DFT results

- cubic aluminium arsenide (AlAs) (space group F4̄3m), As knock-on, 144-atom simulation box at 0 K, 4 bonded Al neighbours, impulse along [0.75 0.4 1] at 54° to the direction towards one of them, As atom 3.8 Å forward along the recoil axis and 1.4 Å off it: r²SCAN molecular dynamics (remark: not checked against measurements; from the kinematics of one head-on collision with a free atom) minimum incident H ion energy to transfer the threshold displacement energy (any surviving defect) 313 eV, minimum incident He ion energy to transfer the threshold displacement energy (any surviving defect) 85.2 eV, minimum incident B ion energy to transfer the threshold displacement energy (any surviving defect) 37.2 eV, minimum incident F ion energy to transfer the threshold displacement energy (any surviving defect) 25.4 eV, minimum incident Ar ion energy to transfer the threshold displacement energy (any surviving defect) 18.1 eV, minimum incident As ion energy to transfer the threshold displacement energy (any surviving defect) 16.4 eV
- tungsten(IV) sulfide (WS₂), S knock-on, 2H stacking, PKA with 3 bonded W, 150-atom cell, 0 K, lattice from r2SCAN+rVV10, launched along [-0.11 -0.89 1 -0.55] (104° from a bonded neighbour), path 1.1 Å from the S atom 4.7 Å in front: r²SCAN molecular dynamics (remark: not checked against measurements; from the kinematics of one head-on collision with a free atom) minimum incident H ion energy to transfer the threshold displacement energy (any surviving defect) 127 eV, minimum incident He ion energy to transfer the threshold displacement energy (any surviving defect) 38.0 eV, minimum incident B ion energy to transfer the threshold displacement energy (any surviving defect) 19.9 eV, minimum incident F ion energy to transfer the threshold displacement energy (any surviving defect) 16.1 eV, minimum incident Ar ion energy to transfer the threshold displacement energy (any surviving defect) 15.2 eV, minimum incident As ion energy to transfer the threshold displacement energy (any surviving defect) 17.9 eV